## 6-atom Fe cluster on the clean buckled-dimer Si(100)-p(2×2) surface, most stable 3D or vertical isomer
r2SCAN+rVV10 results
remark: an atom lies within the surface; the lowest form lies wholly beneath the top layer; the program warned about an electronic state; its magnetic state differs between methods
shortest Fe-Fe distance within the cluster: 2.51 Å
shortest distance to a surface Si atom: 2.30 Å
net Hirshfeld spin moment on the cluster: 7.9 μB
adhesion energy against the free cluster frozen in this shape (positive if bound): 18.04 eV

## clean germanium (100) surface with p(2×2) dimer buckling, band of the Mo-Cl stretch of Cl bonded to Mo (one mode per cell) at the reacting site before the step MoO2Cl* → MoO2* + Cl* (earlier: MoO2Cl2 dissociates at its bond to Cl), 1.3 nm² surface cell
rev-vdW-DF2 results
remark: not checked against measurements
infrared intensity (per cell, field normal to the surface): 39 km/mol

## H-terminated InN(000-1), reaction Al(CH3)3(g) + H* → Al(CH3)2* + CH4(g) (exchange with a surface group; the molecule's C atom bonds to the surface group's H atom, and the rest of the molecule stays on the surface) at a surface N atom, 0.75 ML H coverage, 1.30 nm² surface cell
r2SCAN+rVV10 results
Bader charge of the reacting N atom at the transition state: -1.48 e
Bader charge of the reacting H atom at the transition state: 0.34 e
Bader charge of the reacting Al atom at the transition state: 2.41 e
Bader charge of the reacting C atom at the transition state: -0.49 e

## hydroxylated rutile SnO2(110), with 4.7 terminal OH and 4.7 bridging OH per nm², etch step *Sn + *OH + HF(g) + HF(g) → *Sn-F + HF(g) + H2O(g) (HF turning OH into H2O, with a second HF as the proton's relay), cell area 1.29 nm²
r2SCAN+rVV10 results
remark: not checked against measurements; sensitive to the slab's thickness
activation barrier (from the adsorbed state): 0.77 eV
transition-state energy (relative to the separated reactants): -0.51 eV
reverse barrier (from the adsorbed products): 0.99 eV
overall barrier (largest rise from any state to a later one, desorption included): 1.29 eV

## single adatom of Nb at a step of type A (square microfacet) on Os(0001)
DFT-PBEsol results
remark: the same calculation in r2SCAN+rVV10 missed its lab check on barriers
hopping barrier on the upper terrace: 0.554 eV
hopping barrier along the step's foot: 1.144 eV
barrier for descending the step by a hop, from its upper edge: 1.069 eV
Ehrlich-Schwoebel barrier by a hop (descent saddle less terrace saddle): 0.710 eV
barrier for descending the step by exchange, from its upper edge: 0.934 eV
Ehrlich-Schwoebel barrier by exchange (descent saddle less terrace saddle): 0.575 eV

## moly disilicide [I4/mmm, #139], Re diffusing interstitially
DFT-r2SCAN results
magnetic moment of Re (in the lowest state): 0 μB
relaxation volume (in the lowest state): 26.4 Å³
shortest Re-Si distance (in the lowest state): 2.42 Å
shortest Re-Mo distance (in the lowest state): 2.50 Å

## amorphous In-Ga-Zn oxide (In:Ga:Zn = 1:4:1), O atom (of a hydroxyl; neighbours Ga at 1.91 Å (which has 4 O), Zn at 2.19 Å (4 O), In at 2.37 Å (6 O); H at 0.989 Å; 0.99 Å from the defect) at interstitial H (charge +1; as a hydroxyl; nearest metals Ga at 2.3 Å, Zn at 2.3 Å, Ga at 2.4 Å, Ga at 2.5 Å and In at 2.8 Å), 1 eV broadening, energy scale calibrated to ZnO's measured peak
r2SCAN with a full core hole results
remark: not checked against measurements; a learned potential made the glass
peak cross-section of the O K-edge absorption (1st of 3 peaks): 1.16 Mb
peak cross-section of the O K-edge absorption (2nd of 3 peaks): 1.27 Mb
peak cross-section of the O K-edge absorption (3rd of 3 peaks): 1.34 Mb

## gaseous W(CO)5(py)⁻, doublet, anion of: pentacarbonyl(pyridine)tungsten
ωB97X-D3(BJ) results
highest Hirshfeld spin population on one carbonyl ligand: 0.02
Hirshfeld spin population on the pyridine ligand: 0.96

## unmodified GaN (10-10) surface, ordered monolayer of the phosphonic acid C6H2F5O3P (R-PO(OH)2 → RPO3H* + H*, R = pentafluorophenyl, H* on a surface anion), Γ = 4.06 molecules nm⁻², 2/cell
rev-vdW-DF2 results
remark: protons moved, so the layer isn't quite the equation's product
mean number of bonds to the surface: 1.5 per molecule
mean bond length from the molecule's O to the surface's Ga: 1.87 Å

## gaseous TiCp2Me2, name: bis(cyclopentadienyl)dimethyltitanium
G0W0@ωB97X-D3(BJ)//ωB97X-D3(BJ) results
remark: not checked against measurements
binding energy of occupied level 7 (counted from the highest, with levels of like energy grouped): 13.4 eV
binding energy of occupied level 8 (counted from the highest, with levels of like energy grouped): 13.7 eV
binding energy of occupied level 9 (counted from the highest, with levels of like energy grouped): 13.8 eV
binding energy of occupied level 10 (counted from the highest, with levels of like energy grouped): 13.8 eV
binding energy of occupied level 11 (counted from the highest, with levels of like energy grouped): 17.6 eV
binding energy of occupied level 12 (counted from the highest, with levels of like energy grouped): 18.0 eV

## non-crystalline Ga-Zn oxide of metal composition Ga:Zn = 1:5, O atom (bonded to 1 Ga and 3 Zn at 1.85 to 2.11 Å), pristine, quenched model 3
DFT-r2SCAN results
remark: such values missed their lab check; a learned potential made the glass
quadrupole coupling C_Q of ¹⁷O: -2.95 MHz
field-gradient asymmetry η: 0.42

## untwisted (0°) bilayer of MgCl2 atop ZrS2 with the stacking sequence AbC AbC, site letters run upward, cations lowercase and anions uppercase, layers constrained to equal in-plane lattice constants
HSE06-D3(BJ) on r2SCAN+rVV10 geometries results
remark: not checked against measurements
electrostatic potential step (vacuum above minus below): 68.9 mV